{"formula": "a-SiO₂ slab with 4.1 surface OH per nm²", "case": "tris(acetylacetonato)iridium adsorbed on a full inhibitor layer of (dimethylamino)trimethylsilane (bound by SiMe3(NMe2) + H* → SiC3H9* + C2H7N; 2.8 per nm²), at a gas pressure of 10 Pa, in a 1.45 nm² simulation cell", "xc": "transition-state theory on ωB97M-V//r²SCAN+rVV10", "remark": "not checked against measurements; crowded by its periodic images; one patch of a glass that a learned potential made; the slab has a lower form; with estimated vibrations", "log10 of the equilibrium fractional coverage by the intact molecule, ignoring reactions (250 °C)": -6.3}